DFT results

| formula | symmetry | case | functional | remark | result |
|---|---|---|---|---|---|
| bare Cu(111) | - | reaction Hf(NMe2)4 → C8H23HfN4* + H* (by C-H scission; Hf(NMe2)4 = tetrakis(dimethylamido)hafnium) at a full inhibitor layer of 3-hexyne (bound by hexyne → C6H9* + ½ H2; 2.7 per nm²), less one molecule per cell,, 1.48 nm² cell, gas at 10 Pa | transition-state theory on rev-vdW-DF2//r2SCAN+rVV10 | not checked against measurements; an unconfirmed saddle; assumes that the H is carried off; the inhibitors move aside, over an unknown barrier; with estimated vibrations | log10 of the net rate per site in s⁻¹, ignoring competing reactions (150 °C) -9.9; log10 of the net rate per site in s⁻¹, ignoring competing reactions (250 °C) -9.1; log10 of the net rate per site in s⁻¹, ignoring competing reactions (350 °C) -8.4 |
| an adlayer of atomic N on Mo/Si-terminated tetragonal MoSi2(110) | - | 1.25 nm² cell | r2SCAN+rVV10//rev-vdW-DF2 | not checked against measurements | mean formation energy per adsorbate (0.8 per nm², against N2(g)) -1.59 eV; mean formation energy per adsorbate (2.4 per nm², against N2(g)) -1.44 eV |
| clean, 2×1-reconstructed (001) face of silicon | - | band of the antisymmetric Si-H stretch of SiH3 bonded to Si (2 modes per cell) at the reacting site after the step SiH4(g) → SiH3* + H* (at the two atoms of one dimer (bare Si and bare Si)), slab model with a cell area of 2.4 nm² | r2SCAN+rVV10 | the product may have lower forms | mean length of the stretching bonds 1.485 Å; Cartesian force constant between the bond's two atoms (along the bond) 16.7 eV/Å² |
| quartz (silica) | #154 | silicon–oxygen divacancy (V_Si–V_O), M_tot = 1 μ_B at q = +1, M_tot = 0 μ_B at q = 0 | hybrid DFT (HSE06) | one charge is never the lowest (negative U); such energies were too low in their lab check | vertical emission energy if radiative (electron capture at charge +1) 4.48 eV; vertical photoionization energy (hole release from charge +1) 3.34 eV |
| Ru (0001), bare | - | reaction HfCpCl3 → Hf(C5H5)Cl2* + Cl* (HfCpCl3 = trichloro(cyclopentadienyl)hafnium) at a full inhibitor layer of acetylacetone (enol) (bound by Hacac → C5H7O2* + ½ H2; 2.5 per nm²), 1.57 nm² periodic slab model | r2SCAN+rVV10 | not checked against measurements; the inhibitors move aside, over an unknown barrier; the top may be a constrained point on the way into the layer | transition-state energy (relative to the separated reactants) 0.40 eV; shift of the transition-state energy by the inhibitor (inhibited less uninhibited surface, each at its best site) 3.29 eV |
| single gas-phase pair of neutral He and Br atoms | - | lowest-energy state found, ratio of the interatomic potential to the unscreened nuclear repulsion | scalar-relativistic r2SCAN | not checked against measurements | screening function (0.3 Å apart) 0.177; screening function (0.35 Å apart) 0.146; screening function (0.4 Å apart) 0.123; screening function (0.45 Å apart) 0.104; screening function (0.5 Å apart) 0.0881; screening function (0.6 Å apart) 0.0619 |
| wurtzite GaN | P63mc | Ge on N's site, charge +2, spin 3/2, about C3v symmetry, nucleus: Ga with 3 N at 1.90 Å and 1 Ge at 2.39 Å, 2.39 Å from the atom with the most spin, mean of 3 alike | PBEsol on HSE06 geometries | the isotropic part lacks core polarization | isotropic ⁶⁹Ga hyperfine coupling a -3.93 MHz; axial ⁶⁹Ga hyperfine coupling b (A∥ = a + 2b) 16.5 MHz |
| NH-decorated oxygen vacancy close to the a-SiO₂/a-InGaZnO₄ interface in model 2 | - | 1.3 Å deep in a-InGaZnO₄, measured from interface 2 | TASK | one site in one model; the glass itself may hold the carrier; the passivant doesn't stay bonded at the defect; includes a wider rearrangement of the stack; an unsure charge correction; the same calculation in HSE06 missed its lab check | transition level above valence band of amorphous InGaZnO4 (+4/+3) 0.48 eV |
| amorphous Al2O3 with 7.2 OH per nm² | - | reaction O-[C6H15Si]* + MoO2Cl2 → O-MoOCl2(O[C6H15Si])* at a full inhibitor layer of butyl(dimethylamino)dimethylsilane (bound by SiMe2(nBu)(NMe2) + H* → SiC6H15* + C2H7N; 2.7 per nm²), 1.11 nm² cell, gas at 10 Pa | transition-state theory on optB88-vdW//r2SCAN+rVV10 | not checked against measurements; a higher saddle may lie on the way; an unconfirmed saddle; one patch of a glass that a learned potential made; the product can fall back, so it assumes a further step that takes 1 s; the slab has a lower form; with estimated vibrations | log10 of the net rate per site in s⁻¹, ignoring competing reactions (250 °C) -9.1; log10 of the net rate per site in s⁻¹, ignoring competing reactions (400 °C) -9.3; log10 of the net rate per site in s⁻¹, ignoring competing reactions (550 °C) -10.2 |
| pristine (001) facet of C54-type TiSi₂ | - | Si atom (in C8H21N2Si; bonded to H and 2 N, and to Si of the surface) of reacted SiH2(NHtBu)2 (split into C8H21N2Si (on Si and Ti) and H (on Si)), θ = 0.64 nm⁻² | PBEsol ΔSCF on r2SCAN+rVV10 geometries | not checked against measurements; the thin slab distorts; the surface is metastable, as it has a lower form; other products may be lower | core-level Si 2p3/2 binding-energy shift (relative to Si bonded to 2 H and 2 N in gaseous SiH2(NHtBu)2, after adding the adsorbate-free surface's work function) -1.21 eV |
| single gas-phase pair of neutral Mg and Cr atoms | - | lowest electronic state found, relative to the separated-atom limit | scalar-relativistic Hartree-Fock | not checked against measurements | interaction energy (0.15 Å apart) 10003.7 eV; interaction energy (0.2 Å apart) 5706.0 eV; interaction energy (0.25 Å apart) 3593.5 eV; interaction energy (0.3 Å apart) 2447.8 eV; interaction energy (0.35 Å apart) 1690.1 eV; interaction energy (0.4 Å apart) 1171.9 eV |
| gas-phase dissociative ionization e⁻ + GaCl2(OiPr) → GaCl2⁺ + OiPr + 2 e⁻ | - | - | r2SCAN-D4//ωB97X-D3(BJ) | not checked against measurements | thermochemical threshold energy at 0 K 11.79 eV |
| surface reaction H₂(ads) + F(ads) → HF(ads) + H(ads) on Si-terminated PtSi(011) (b < a < c setting) | - | - | rev-vdW-DF2 | this method missed its lab check | activation barrier from the separately adsorbed reactants 1.64 eV |
| zincblende aluminum arsenide | - | Ru on the Al site, charge state +1 | hybrid DFT (HSE06) | - | distance from Ru to As (the 4 nearest As) 2.38 Å; stretching force constant between Ru and As (the 4 nearest As) 8.9 eV/Å² |
| Ru vacancy on Ru/Si-terminated Pnma Ru2Si(010) | - | ideal bulk-truncated surface | r2SCAN + transition-state theory with r2SCAN vibrations | this method missed its lab check on pure metals' adatoms; a lower path may exist; may include the magnetism of the slab's underside; uses lower magnetic states in which it wasn't relaxed; this ideal face wouldn't be stable in equilibrium | log10 of the defect's own diffusion coefficient in cm²/s at 300 °C (across [100]) -20.1; log10 of the surface mass-transport diffusivity δD in cm³/s at 100 °C (across [100], stoichiometric crystal) -48.9; log10 of the surface mass-transport diffusivity δD in cm³/s at 300 °C (across [100], stoichiometric crystal) -34.8; log10 of the surface mass-transport diffusivity δD in cm³/s at 400 °C (across [100], stoichiometric crystal) -31.0 |
| monoclinic (P21/c) Hf0.5Zr0.5O2 with Y on 9.38% of the cation sites and P on 9.38% of the cation sites | - | stress-free, one quasi-random Hf13Zr13Y3P3O64 cell | HSE06 on r2SCAN+rVV10 geometries | not checked against measurements; a more distorted form of the stress-free monoclinic phase is lower | calculated band gap (counting any defect levels) 5.27 eV |
| diamond-cubic germanium | #227 | single vacancy, M_tot = 2 μ_B at q = -2, M_tot = 1 μ_B at q = -3 | HISS | the spin is unsure; such values missed their lab check | vertical emission energy if radiative (electron capture at charge -2) 0.16 eV; vertical photoionization energy (electron release from charge -3) 0.36 eV; vertical emission energy if radiative (hole capture at charge -3) 0.70 eV; vertical photoionization energy (hole release from charge -2) 0.90 eV |
| InGaZnO₄ in the amorphous phase | - | O atom (bonded to 1 In, 1 Ga and 1 Zn; 3.94 Å from the defect) at an O vacancy holding two H (charge 0; as two H on metals; the missing O was bonded to 2 In and 1 Ga; nearest metals In at 2.0 Å, Ga at 2.0 Å, In at 2.9 Å, Ga at 3.6 Å and Ga at 3.9 Å) | DFT (r2SCAN) | not checked against measurements; a learned potential made the glass; includes a lasting rearrangement of the glass; with the core hole its sign may differ | initial-state O 1s binding-energy shift (relative to its element's mean in the defect-free film) -1.00 eV; initial-state O 1s binding-energy shift (relative to the same atom without the defect) 0.03 eV |
| Au_Pt defect in a free-standing 1T-PtSe₂ monolayer | - | - | r2SCAN+rVV10 | not checked against measurements | formation energy when neutral (from fcc Au and fcc Pt) 1.94 eV |
| TaSi2 | P6222 | dissolved Mo, rich limits set by the pure elements or spontaneous vacancies, ignoring other compounds | RPBE on r2SCAN geometries | the same calculation in r2SCAN missed its lab check; this route is in doubt | equilibrium activation energy of diffusion by Ta vacancies, from its most stable site (Ta-rich) 8.29 eV; equilibrium activation energy of diffusion by Ta vacancies, from its most stable site (Si-rich) 6.95 eV |
| F-for-O substitution in amorphous In-Ga oxide with 1 In to every 1 Ga | - | EF − E_CBM = 0, vs. ½F₂ and ½O₂ | DFT (r2SCAN) | a learned potential made the glass; not checked against measurements; some sites trap no further electrons | standard deviation over sites of the formation energy (charge +1) 0.26 eV |
| gaseous isoprene⁺ | - | doublet, cation of: 2-methyl-1,3-butadiene | ωB97X-D3(BJ) | - | least positive Hirshfeld charge on one CH2 group 0.31 e; most positive Hirshfeld charge on one CH2 group 0.32 e; Hirshfeld charge on the CH group 0.12 e; Hirshfeld charge on the C atom that bears no H 0.09 e; Hirshfeld charge on the CH3 group 0.16 e; lowest Hirshfeld spin population on one CH2 group 0.38 |
| orthorhombic TaRhSi | #62 | r2SCAN cell and atomic positions, with c > a > b | HSE06 + Boltzmann transport with a constant mean free path | not checked against measurements | transverse orbital magnetoresistance Δρ/ρ (averaged over three axes, with field times mean free path at 100 T nm) 2.5 %; transverse orbital magnetoresistance Δρ/ρ (averaged over three axes, with field times mean free path at 1000 T nm) 95 %; longitudinal orbital magnetoresistance Δρ/ρ (averaged over three axes, with field times mean free path at 100 T nm) 1.0 %; longitudinal orbital magnetoresistance Δρ/ρ (averaged over three axes, with field times mean free path at 1000 T nm) 28 % |
| perovskite SrTiO3 | - | (111) film at -0.5% biaxial strain, space group P1, pseudocubic axes a ≤ b ≤ c, single domain at 0 K and fixed strain | DFT-PBEsol | the same calculation in r2SCAN+rVV10 missed its lab check; a very soft mode makes the permittivity uncertain normal to the film; functionals disagree over twofold along one direction; functionals disagree on whether it's polar; the cell is polar, so this may be a frozen ferroelectric's response; its symmetry isn't settled; omits the quantum motion that keeps real SrTiO3 non-polar | lowest principal static permittivity 285; middle principal static permittivity 434; highest principal static permittivity 1290 |
| interstitial H in amorphous In-Ga-Zn oxide (In:Ga:Zn = 2:1:1) | - | 171-atom sample no. 1 | HSE06 (relaxed in HSE06) + transition-state theory with r2SCAN prefactors | a learned potential made the glass; the activation energy is too high, to judge by measurements | log10 of the defect's diffusivity in cm²/s (charge +1, at 100 °C) -16.0; log10 of the defect's diffusivity in cm²/s (charge +1, at 200 °C) -12.8; log10 of the defect's diffusivity in cm²/s (charge +1, at 300 °C) -10.8; log10 of the defect's diffusivity in cm²/s (charge +1, at 400 °C) -9.3 |
| a-HfO₂ slab with 6.7 surface OH per nm² | - | reaction OH* + BuPO3H2 → O2P(OH)Bu* + H2O (BuPO3H2 = butylphosphonic acid), 1.19 nm² supercell, gas pressure 10 Pa | transition-state theory on rev-vdW-DF2//r2SCAN+rVV10 | not checked against measurements; one patch of a glass that a learned potential made; with estimated vibrations | Arrhenius activation energy of desorption of the gaseous product (250 °C) 0.44 eV; log10 of the rate constant of desorption of the gaseous product in s⁻¹ (250 °C) 12.7 |
| thermal ALD of Ir on Ir(211) from Ir(acac)(CO)2, then O3 | - | doses: 10 Pa for 2 s then 100 Pa for 10 s, with 5 s purges, acac: acetylacetonate | a mean-field microkinetic model on rev-vdW-DF2 (worse than guessing on published processes) | this model missed its lab check; every site acts as a step edge in the model; the precursor already loosens a ligand as it lands; the model has no sink for the precursor's carbon, so any that stays limits growth; etching; that may be false, as this functional puts deposition too far uphill; the outcome rests on a by-product's vapour pressure, which is very unsure; etching may be this functional's error | net Ir growth per cycle (400 °C) -0.33 atoms/nm² |
| 4H-silicon carbide | - | H–P complex (Hᵢ–P_Si), lowest-energy structure taken separately for each charge | DD-r2SCAN | not checked against measurements | lowest principal value of the elastic dipole (positive if it expands the crystal) (charge 0) -1.6 eV; middle principal value of the elastic dipole (positive if it expands the crystal) (charge 0) 0.1 eV; highest principal value of the elastic dipole (positive if it expands the crystal) (charge 0) 2.1 eV |
| cubic boron nitride | - | Cl on the N site | r2SCAN with HSE06 band edges | an unsure finite-size correction | zero phonon line (hole capture at charge +1) 4.54 eV; relaxation energy (hole capture at charge +1) 0.95 eV; mean phonon energy (hole capture at charge +1) 108 meV; lower bound on the Huang Rhys factor (hole capture at charge +1) 8.8; classical barrier to nonradiative capture (hole capture at charge +1) 3.37 eV; emission width at 300 K (hole capture at charge +1) 0.77 eV |
| merenskyite (palladium ditelluride) | - | relaxed using the r2SCAN functional | r2SCAN with spin–orbit coupling + Boltzmann transport with a constant mean free path | the same calculation in r2SCAN missed its lab check; without dispersion, so weakly bound layers or chains may lie too far apart | apparent carrier density from the size of the mean Hall coefficient at 295 K 1.30 ×10²² cm⁻³; Hall mobility at 295 K per nm of mean free path 3.25 cm²/(V s) |
| single gas-phase pair of neutral Tc and Hg atoms | - | lowest electronic state found, relative to the separated-atom limit | scalar-relativistic Hartree-Fock | not checked against measurements | interaction energy (2.6 Å apart) 1.153 eV |
| aqueous conversion of [Zr(C2O4)(H2O)6]²⁺ (dodecahedral, singlet, ligand bound by 2 carboxyl O) to [Zr(C2HO4)(OH)(H2O)4]²⁺ (pentagonal bipyramidal, singlet, ligand bound by 2 carboxyl O, protonated at carboxyl O) | - | balanced by liquid water; ligand, in any protonation state: oxalate | PBE0-D3(BJ)/SMD//B3LYP-D4 with no outer waters | not checked against measurements | standard Gibbs energy change at 25 °C 20.1 kJ/mol |